DFT results

HSE06 gives chromium(II) selenide (CrSe) (space group Cccm, no. 66) a calculated E_g (direct) of 2.43 eV.
HSE06 predicts that Br3CaIn (space group Cmcm, no. 63) has a calculated E_g (direct) of 4.03 eV.
HSE06+D3 predicts that ClPSe (space group P21/c, no. 14) has a calculated E_g (direct) of 2.89 eV, a crystal density of 3.12 g/cm3 and an energy relative to competing phases of 57 meV per atom.
r2SCAN predicts that zinc succinate (ZnH4C4O4) (space group C2, no. 5) has a calculated E_g (direct) of 5.74 eV.
r2SCAN predicts that Nb2S4Sr (space group Imm2, no. 44) has a calculated E_g (direct) of 1.06 eV.
HSE06 gives BaNiO2 (space group Cmcm, no. 63) a calculated E_g (direct) of 3.72 eV.
HSE06 gives F2Na2O5Ta2 (space group P21, no. 4) a calculated E_g (direct) of 4.57 eV and a calculated SOC-corrected band gap of 4.48 eV.
r²SCAN+rVV10 gives YBrCl6 (space group C2/c) a calculated E_g (direct) of 2.49 eV.
HSE06 gives LiO6SbTe (space group R3, no. 146) a calculated E_g (direct) of 3.25 eV.
HSE06 predicts that BaHgO2 (space group R-3m) has a calculated E_g (direct) of 4.01 eV.
HSE06 predicts that KTlTe2 (space group R-3m) has a calculated E_g (direct) of 0.49 eV.
HSE06 predicts that Ag2Cs2Te4Zr (space group P42/mcm, no. 132) has a calculated E_g (direct) of 2.37 eV.